First-principles data

With RPBE, we obtain for Si substitution for Ti at the (101) TB of C54 TiSi$_2$ (one antisite atom per 0.80 nm², with a the shortest axis and c the longest) (remark: not checked against measurements) a lowest segregation energy, referenced to a substitutional site in bulk TiSi$_2$ (negative values favour segregation) of -0.52 eV.